Calculated properties

## dipolar dissociation (DD) channel e + C₆F₁₂O → F⁻ + [CF₃CFC(O)CF(CF₃)₂]⁺ + e (gas phase, rearranged cation), parent molecule: perfluoro(2-methyl-3-pentanone)
B2GP-PLYP-D3(BJ)//ωB97X-D3(BJ) results
remark: not checked against measurements
thermochemical threshold energy at 0 K: 10.56 eV

## C54 TiSi₂, pair made of a Ti vacancy and Ag incorporated on the Ti sublattice, minimum-energy geometry along the jump path
r2SCAN results
remark: a rival form or path lies close; not checked against measurements
lowest principal value of the elastic dipole (positive if it expands the crystal): -5.3 eV
middle principal value of the elastic dipole (positive if it expands the crystal): 2.0 eV
highest principal value of the elastic dipole (positive if it expands the crystal): 5.3 eV

## CH₃F(ads) → CH₃(ads) + F(ads) on the Ir(111) surface
harmonic transition-state theory on rev-vdW-DF2 results
remark: this method missed its lab check on barriers; only an estimate, as no saddle converged
log10 of the forward rate constant in s⁻¹ (200 °C): 1.9
log10 of the forward rate constant in s⁻¹ (300 °C): 3.6
log10 of the forward rate constant in s⁻¹ (400 °C): 4.7
log10 of the backward rate constant in s⁻¹ (300 °C, per site at unit coverages): 0.5
log10 of the reaction probability per collision from the gas (300 °C): -8.9

## O-covered TaSi₂(101̄2) surface with Si termination (atomic O adlayer), surface cell area 1.53 nm²
RPBE//rev-vdW-DF2 results
remark: not checked against measurements; the surface itself rearranges; may be far too high, as forms that rebuild the surface were set aside
mean formation energy per adsorbate (19.6 per nm², against O2(g)): -3.16 eV

## P:Hf₀.₅Zr₀.₅O₂, monoclinic P21/c, with P on 12.5% and compensating vacancies on 3.12% of the cation sites, zero external stress, random alloy modelled by one Zr₁₄Hf₁₃P₄O₆₄ SQS
r²SCAN+rVV10 results
effective coordination number of P: 4.6
mean bond length of P: 1.623 Å
effective coordination number of Hf: 6.5
mean bond length of Hf: 2.118 Å
effective coordination number of Zr: 6.2
mean bond length of Zr: 2.114 Å

## amorphous Ga-Zn oxide (Ga:Zn = 1:1), O atom (neighbours Ga at 1.84 Å (which has 4 O), Zn at 1.86 Å (3 O), Zn at 1.87 Å (4 O); 2.8 Å from the defect) at interstitial H (charge 0; as H on metal; nearest metals Zn at 1.8 Å, Zn at 1.9 Å, Zn at 3.0 Å, Ga at 3.2 Å and Zn at 3.3 Å)
LAK on r²SCAN geometries results
remark: a learned potential made the glass; the structure isn't a minimum in HSE06; this form is never the stable one in HSE06
isotropic ¹⁷O hyperfine coupling: -18.5 MHz
principal ¹⁷O hyperfine value (smallest in size): -2.2 MHz
principal ¹⁷O hyperfine value (middle in size): -2.3 MHz
principal ¹⁷O hyperfine value (largest in size): -51.0 MHz

## surface-bound PF₂ on silicon-terminated NiSi₂(111)
r²SCAN+rVV10//rev-vdW-DF2 results
remark: the same calculation in rev-vdW-DF2 missed its lab check
formation energy (against HF(g), PH3(g) and H2(g)): -1.14 eV

## AlSb in F4̄3m, cubic, Ge incorporated on the Al sublattice, q = +1, defect density 1×10²⁰ cm⁻³, RTA at 300 K, without phonon-carrier scattering
PBEsol (partly with r²SCAN force constants) + T-matrix and Boltzmann transport results
remark: the same calculation in r2SCAN missed its lab check on dopants that give free carriers; the defect's scattering is probably a little low
phonon frequency (below which 50% of the heat is carried): 1.2 THz
phonon mean free path (below which 50% of the heat is carried): 450 nm

## gaseous LaC12H42N3Si6 in the saturated vapor over solid La2(C4H14NSi2)6 (C4H14NSi2 has SMILES C[SiH](C)[N-][SiH](C)C), molecular crystal, space group P-1, 2 formula units per primitive cell
r²SCAN-D4//rev-vdW-DF2 results
remark: the same calculation in rev-vdW-DF2 missed its lab check on differences between like compounds; melting and decomposition are ignored; this method overstates metal-organics' vapor pressures, on average over tenfold
mole fraction (at the temperature where the vapor pressure is 1 Torr): 1

## ferroelectric orthorhombic HfO₂, Hf vacancy, total magnetic moment 1 μB for q = -1 and 0 μB for q = -2
DD-r²SCAN results
transition level above valence band (-1/-2): 2.27 eV
transition level below conduction band (-1/-2): 4.61 eV

## gas-phase reaction SO(OH)⁻ → S(OH) + O⁻
ωB97M-V//ωB97X-D3(BJ) results
remark: not checked against measurements
dissociation energy at 0 K: 4.50 eV

## wurtzite AlN, pair made of a N vacancy and Zn incorporated on the Al sublattice, charge 0, atom: N with 3 Al at 1.85 to 1.86 Å and 1 Zn at 2.02 Å, 2.0 Å from the defect
r²SCAN ΔSCF results
remark: such values missed their lab check
core-level N 1s binding-energy shift (relative to the perfect crystal): -0.54 eV
initial-state part of the N 1s shift (relative to the perfect crystal): -0.31 eV
final-state (screening) part of the N 1s shift (relative to the perfect crystal): -0.23 eV

## adsorbate-free Mo(110), N atom (in C2H6N; bonded to 2 C, and to 2 Mo of the surface) of the adsorbed product of the step Ta(NMe2)5 → Ta(NMe2)4* + NMe2*, at a coverage of 0.89/nm²
r²SCAN ΔSCF on r²SCAN+rVV10 geometries results
remark: not checked against measurements; the product may have lower forms
core-level N 1s binding-energy shift (relative to N bonded to 2 C and Ta in gaseous Ta(NMe2)5, the mean over its unlike such atoms, after adding the adsorbate-free surface's work function): 0.38 eV
initial-state part of the N 1s shift (relative to N bonded to 2 C and Ta in gaseous Ta(NMe2)5, the mean over its unlike such atoms, after adding the adsorbate-free surface's work function): 2.47 eV
final-state (screening) part of the N 1s shift (relative to N bonded to 2 C and Ta in gaseous Ta(NMe2)5, the mean over its unlike such atoms, after adding the adsorbate-free surface's work function): -2.09 eV

## fully passivated Ge(100)-2×1 with one OH on each dimer atom along one side of the row and one H on each along the other, band of the bend of GeH bonded to three Ge (2 modes per cell) at the reacting site after the step O-H* + MoO2Cl2 → O-MoO2Cl* + HCl, cell area 1.3 nm²
rev-vdW-DF2 results
remark: the product may have lower forms
harmonic wavenumber (intensity-weighted mean): 521 cm-1

## gas-phase reaction GeH3(SiH3) → GeH2(SiH3) + H
r²SCAN-D4//PBE0-D3(BJ) results
bond dissociation enthalpy at 298 K: 331.4 kJ/mol

## m-HfO₂ (001) slab in vacuum (P21/c, 6 cation layers), 2×1 cell, bare, doped with 1 Si for Hf per 53 Å² cell, dopants in the middle layers
r²SCAN on r²SCAN+rVV10 geometries results
remark: not checked against measurements
solution energy (taking up α-cristobalite and giving off monoclinic HfO2): 1.734 eV per Si
magnitude of the change on doping in the vacuum-level step: 0.13 eV

## fluorinated β-Ga2O3(010), with 2.9 terminal F and 8.7 bridging F per nm², etch step *GaF2 + HF(g) → *GaF2-F + H (on 1 F) (HF splitting its H-F bond), at a site with one Ga that starts bonded to F at 1.75, F at 1.99, O at 1.87, O at 1.87 and O at 2.05 Å, 1.37 nm² cell
HSE06-D3(BJ)//r²SCAN+rVV10 results
remark: the path only exchanges a proton, and ends with the molecule whole; the surface is metastable, as it has a lower form
calculated gap of the thin slab with its surface states (with the products adsorbed): 4.51 eV

## hydroxylated α-Al₂O₃(0001) surface with 15.3 bridging OH groups per nm², band of the bend of OH bonded to two Al and Hf (mixed with the bend of OH bonded to two Al; the highest in wavenumber of 3 such; one mode per cell) at the reacting site after the step O-H* + Hf(OMe)4 → O-Hf(OMe)3* + MeOH, cell area 1.4 nm²
rev-vdW-DF2 results
remark: such values missed their lab check in r2SCAN+rVV10; the product may have lower forms
harmonic wavenumber: 987 cm-1

## MoCo₂B₄ in Immm, orthorhombic, r2SCAN-relaxed structure, a < b < c
r2SCAN results
product ρλ of resistivity and mean free path (constant mean free path, along a): 13.9 ×10⁻¹⁶ Ω m²
product ρλ of resistivity and mean free path (constant mean free path, along b): 11.3 ×10⁻¹⁶ Ω m²
product ρλ of resistivity and mean free path (constant mean free path, along c): 22.1 ×10⁻¹⁶ Ω m²
product ρλ of resistivity and mean free path (constant mean free path, from the conductivity's mean over directions): 14.6 ×10⁻¹⁶ Ω m²

## H-terminated Si(110) (apart from the reaction site), band of the scissor of AsH2 bonded to Si (one mode per cell) at the reacting site after the step AsH3(g) → AsH2* + H* (at two bonded surface atoms (bare Si and bare Si)), cell area 1.3 nm²
PBEsol results
remark: the product may have lower forms
harmonic wavenumber: 917 cm-1

## wurtzite-structure Al₀.₆₇Sc₀.₃₃N with 12.5% cation-site occupancy by hafnium and 4.17% charge-compensating metal-site vacancies, zero external stress, random alloy modelled by one Al₂₄Sc₁₆Hf₆N₄₈ SQS
HSE06 results
remark: the same calculation in r2SCAN+rVV10 missed its lab check
optical permittivity perpendicular to c: 5.05
optical permittivity along c: 5.38

## a-Ga-Zn-O (cation ratio Ga:Zn = 5:1), Ga atom (neighbours O at 1.90, 1.92, 1.95, 1.96 and 2.09 Å; nearest metal Ga at 2.80 Å; 2.12 Å from the defect) at an O vacancy (charge +1; the missing O was bonded to 3 Ga and 1 Zn; nearest metals Ga at 1.7 Å, Ga at 2.1 Å, Ga at 2.1 Å, Zn at 2.7 Å and Ga at 3.5 Å)
HSE06 on r²SCAN geometries results
remark: not checked against measurements; a learned potential made the glass; this method's Ga and In couplings were 30 to 70% too small in two measured radicals; the isotropic part lacks core polarization; this form is never the stable one in HSE06
isotropic ⁶⁹Ga hyperfine coupling: 42.3 MHz
principal ⁶⁹Ga hyperfine value (smallest in size): 34.9 MHz
principal ⁶⁹Ga hyperfine value (middle in size): 35.8 MHz
principal ⁶⁹Ga hyperfine value (largest in size): 56.3 MHz

## nitrogen vacancy (V_N) in the vicinity of the Si₃N₄/Si(111) interface, at a depth of 2.2 Å in amorphous Si₃N₄ from interface 2, 3-fold coordinated by Si
r2SCAN results
remark: one site in one model; the same calculation in HSE06 missed its lab check
effective correlation energy U (charge 0): -1.27 eV

## gaseous Ge(O)H2⁻, doublet, anion of: dihydridooxogermanium
ωB97X-D3(BJ) results
Ge-O distance: 1.702 Å
Ge-H distance (center to ligand): 1.599 Å
H-Ge-H angle: 102 degrees
H-Ge-O angle: 114 degrees

## α-GaN, Mn incorporated on the Ga sublattice, charge +2, spin 1, about C3v symmetry, nucleus: N with 1 Mn at 1.81 Å and 3 Ga at 2.04 Å, 1.81 Å from the atom with the most spin, mean of 4 alike
HSE06 results
net p spin on the atom (in its PAW sphere): -0.068 electrons

## gaseous HfH2Cl⁺, cation of: chlorodihydridohafnium
ωB97M-V//ωB97X-D3(BJ) results
ground-state spin multiplicity: 1

## zincblende Si₀.₅Ge₀.₅ in F4̄3m, cubic, Pt incorporated on the Si sublattice, ordered alloy, lowest-energy configuration for each charge state
r2SCAN results
remark: the same atoms are lower as another defect; the spin is unsure; not checked against measurements
transition level above valence band (+1/0): 0.18 eV
pressure coefficient of the transition level's height above the valence band (+1/0): -4 meV/GPa
pressure coefficient of the transition level's depth below the conduction band (+1/0): -13 meV/GPa

## cyclo[CH₂CH₂CH₂CH₂CHCH]* → cyclo[CH₂CH₂CH₂CHCHCH]* + H* on CsCl-type RuSi(110) with mixed Ru/Si termination
RPBE//rev-vdW-DF2 results
remark: the reactant is unbound in this method, so this means little
activation barrier from the adsorbed reactant: 1.04 eV

## SiCl₃OH* → SiCl₃* + OH* on hex. MoSi₂(101̄1) (Si-term.)
rev-vdW-DF2 results
O-Si distance in the transition state (breaking bond): 1.90 Å
magnitude of the transition state's imaginary frequency (rigid slab): 39 cm-1
net Bader charge on the adsorbate in the transition state: -0.56 e
zero-point correction to the forward barrier: -0.01 eV

## CH2NH adsorbed on Si-terminated ZrSi2(021) (axes c < a < b)
rev-vdW-DF2 results
shortest bond from adsorbate C to surface Si: 1.96 Å
shortest bond from adsorbate N to surface Si: 1.88 Å
shortest bond from adsorbate N to surface Zr: 2.37 Å
C-H bond length within the adsorbate: 1.10 Å
C-N bond length within the adsorbate: 1.49 Å
N-H bond length within the adsorbate: 1.03 Å

## HF adsorbed on amorphous SiO2 with 4.1 F per nm², coverage 0.69 per nm², intact
r²SCAN+rVV10 results
remark: one small patch, and a learned potential made the glass; the surface is metastable, as it has a lower form
net Bader charge on the adsorbate: -0.04 e
vacuum level shift on adsorption: 0.09 eV

## a-Si₃N₄ with 4.3 NH₂/nm² and 4.3 NH/nm², surface N atom (bonded to 3 Si, and to O of the adsorbate; 1.5 Å below the adsorbate-free surface's top heavy atom) beside intact adsorbed O3, at a coverage of 0.86/nm²
r²SCAN on r²SCAN+rVV10 geometries results
remark: one small patch, and a learned potential made the glass; the surface is metastable, as it has a lower form; at best metastable, as a reacted form is lower
Bader charge of N (ground state): -1.36 e
Bader charge of N (with the core hole, counting its charge): -1.11 e